Calculated properties

According to TM, VZn3 [P6_3/mmc, no. 194] (remark: doubtful: it includes the strain energy of another functional's geometry) has a total energy with respect to the Pm-3m structure of 81.21 meV atom⁻¹.
At the HSE06 hybrid DFT level, FeNiPd7 [Fmm2] shows a formation energy from the elements of -0.3 eV/atom.
At the mBEEF level, Hf2GaSb3 [P-4m2] (on the lattice of Hf2SnSb3) shows a calculated energy gap of 0.0 eV.
At the GGA-PBEsol level, AuIn2 [Fm-3m, no. 225] (-0.5% biaxial strain in the (110) plane) shows a wavenumber of the lowest-lying optical phonon at the Brillouin zone centre (negative if imaginary) of 116.0 1/cm.
According to GGA-PBEsol, TiVW2N4 [Amm2, no. 38] (remark: without LO-TO splitting) has a highest Γ-point phonon frequency of 691 1/cm.
At the HSE06 hybrid DFT level, AgCuHgSiTe4 [I-4, no. 82] shows a CBM effective mass of 0.08 m_0.
At the HSEsol level, Al2NP [R3m, no. 160] (-3% biaxial strain in the (0001) plane) shows an E_strain of 21.57 meV atom⁻¹ and a ⟨σ_∥⟩ (tension positive) of -7.922 GPa.
According to HSE06 hybrid DFT, MoPd5 [P-62m] has an electronic DOS in a window of about ±0.2 eV centered on the Fermi energy of 0.573 states/eV per atom.
According to LAK, AgHg2InTe3Se [Cm, no. 8] (remark: doubtful: it includes the strain energy of another functional's geometry) has an alloy formation enthalpy from the I-42m parent compounds AgHg2InSe4 and AgHg2InTe4 of 5.743 meV atom⁻¹.
According to r2SCAN meta-GGA, AgAlSnS4 [I-4, no. 82] has a static relative permittivity of 8.
At the DFT-LDA level, Cu4TiTe4 [I-42m] shows a CBM effective mass of 0.77 m_0.
According to DFT-LDA, Cd2Zn5Te7 [R3m, no. 160] has a calculated minimum direct band gap of 0.644 eV.
At the PET-MAD-S 1.6 (machine-learned potential) level, AgTeF6 [Fm-3m, no. 225] (+2.4% biaxial strain in the (111) plane, other dimensions held) shows a wavenumber of the lowest-lying optical phonon at the Brillouin zone centre (negative if imaginary) of 62.58 1/cm.
At the vdW-DF-C09 level, LaWN2 [P4/mmm, no. 123] shows an electronic DOS in a window of about ±0.2 eV centered on the Fermi energy of 0.340 states/eV per atom and an average electron speed at the Fermi level of 6.623 10⁵ m/s.
At the DFT-LDA level, BaPt2Li4 [I4/mmm, no. 139] (on the lattice of BaPt2Au4) shows a calculated energy gap of 0.0 eV.
According to PET-MAD-S 1.6 (machine-learned potential), In5GaAsPSb4 [Cm, no. 8] (+0.5% uniaxial strain along [100]) has an E_strain of 0.109 meV atom⁻¹ and a σ (uniaxial, tension positive) of 0.225 GPa.